DFT results

Calculations on Na2CrO4 (Cmcm, no. 63) with HSE06 yield a birefringence at 193 nm on HSE06's bands of 0.235 and a refractive index at 193 nm on HSE06's bands of 2.24.
With HSE06, we obtain for Sr5Sb2O2 (Ima2) a birefringence at 193 nm on HSE06's bands of 0.269 and a refractive index at 193 nm on HSE06's bands of 1.35.
With HSE06, we obtain for calcite-type FeBO3 a birefringence at 193 nm on HSE06's bands of 0.121 and a refractive index at 193 nm on HSE06's bands of 1.63.
Calculations on Na5CoO2Se (P4/mmm, no. 123) with HSE06 yield a birefringence at 193 nm on HSE06's bands of 0.346 and a refractive index at 193 nm on HSE06's bands of 2.04.
With HSE06, we obtain for SrMnBiF (P4/nmm) a birefringence at 193 nm on HSE06's bands of 0.082 and a refractive index at 193 nm on HSE06's bands of 1.28.
With HSE06, we obtain for Rb2KMoCl6 (Fm-3m) a birefringence at 193 nm on HSE06's bands of 0.014 and a refractive index at 193 nm on HSE06's bands of 2.02.
With HSE06, we obtain for MoF3 (R-3c) a birefringence at 193 nm on HSE06's bands of 0.020 and a refractive index at 193 nm on HSE06's bands of 1.71.
Calculations on CaCu2O4 (I41/a, no. 88) with HSE06 yield a birefringence at 193 nm on HSE06's bands of 0.857.